Calculated properties

crystalline AgRe/amorphous hafnium oxide interface / r2SCAN meta-GGA (remark: a learned potential made the glass; this method failed its lab check) / effective work function 4.221 eV
Ni₃W/amorphous silica interface / r2SCAN meta-GGA (remark: a learned potential made the glass) / effective work function 4.273 eV / separated-electrode WF 4.523 eV / W_sep (unrelaxed) 0.565 J m-2
CuPb/amorphous alumina interface / r2SCAN meta-GGA (remark: a learned potential made the glass; this method failed a lab check: effective work function on HfO₂) / effective work function 4.199 eV
InSn/amorphous hafnium oxide interface / r2SCAN meta-GGA (remark: a learned potential made the glass; this method failed a lab check: effective work function on HfO₂) / effective work function 4.021 eV